DFT results

[r2SCAN] CaTiN₂ (P2/c): calculated density = 4.11 g/cm^3, energy relative to the most stable decomposition products = 25 meV atom⁻¹, cohesive energy = 5.70 eV/atom
[r2SCAN] LiNi2RhO6 (C2/m): cell volume per atom = 10.4 Å³ per atom
[r2SCAN] LuY₂H₄ (R3̄m): calculated density = 5.86 g/cm^3, energy relative to the most stable decomposition products = 56 meV atom⁻¹, cohesive energy = 3.76 eV/atom, D(E_F) = 0.25 per eV per atom
[r2SCAN] Na₂Ca₂(O₂)₃ (I2₁3): calculated density = 2.16 g/cm^3, cohesive energy = 3.90 eV/atom
[r2SCAN] Ba4Fe3TiO12 (Cm): formation energy per atom = -2.54 eV/atom
[r²SCANh] Ba₂YBiO₆ (C2/m): calculated energy gap = 3.69 eV
[r²SCAN+D4] TiPt₂ (I4/mmm): cell volume per atom = 15.2 Å³ per atom
[r2SCAN] VPdPt (Cmcm): calculated density = 13.53 g/cm^3, energy relative to the most stable decomposition products = -15 meV atom⁻¹, cohesive energy = 5.32 eV/atom, D(E_F) = 0.49 per eV per atom